Q: What does r²SCAN+U, harmonic give for Y₃Cu₈MgO₁₆ in #1 (element: Mg)?
A: The one-dimensional root-mean-square displacement of magnesium at 298 K from r2SCAN+U is 0.102 Å.